According to LDA, the (010) surface of Cd2SnO4 (Pbam) (14.9 Å film) (remark: doubtful: it includes the strain energy of another functional's geometry) has a surface energy of 1.1 J m-2.

At the vdW-DF-cx level, the (100) ordered W₀.₅Mo₀.₅Si₂ surface (Cmmm) (11.2 Å thick) (remark: doubtful: it includes the strain energy of another functional's geometry) shows a surface energy of 2.7 J m-2.

According to PBE, the (112̄0) ordered In₀.₈Al₀.₂As₀.₄Sb₀.₆ surface (R3m) (9.0 Å thick) has a surface energy of 0.4 J m-2.

At the PBE level, the (001) ZnBi₂O₆ surface (P4₂/mnm) (5.0 Å thick) shows a surface energy of 1.4 J m-2.

At the r2SCAN level, the (112̄0) BaAgAs surface (P6₃/mmc) (4.6 Å thick) shows a surface energy of 0.7 J m-2.

According to MACE-MPA-0 (machine-learned potential), the (010) Zr₂NiP surface (P2₁/m) (3.6 Å thick) has a surface energy of 1.9 J m-2.

According to MACE-MPA-0 (machine-learned potential), the (100) Ti₂PtPdSi₂ surface (Pmn2₁) (3.8 Å thick) has a surface energy of 2.0 J m-2.

According to PBEsol, the (100) LaNi₂Si₂ surface (I4/mmm) (6.1 Å thick) has a surface energy of 1.6 J m-2.

According to PBEsol, the (112̄0) ordered Cd₀.₅Hg₀.₅S₀.₅Se₀.₅ surface (R3m) (4.2 Å thick) has a surface energy of 0.2 J m-2.

According to PET-MAD-S 1.6 (machine-learned potential), the (10-10) surface of C14 SrMg2 (P63/mmc) (16.7 Å film) has a surface energy of 0.6 J m-2.

According to PBE, the (110) surface of CsCl-type SiRu (Pm-3m) (8.2 Å film) (remark: doubtful: it includes the strain energy of another functional's geometry) has a surface energy of 1.6 J m-2.

At the PBEsol level, the (001) iron surface (Fm3̄m) (8.5 Å thick) (remark: doubtful) shows a surface energy of 2.9 J m-2. As measured, Fe (phase not stated) has a mean surface energy of 2.1 J/m² (generally measured just below melting point).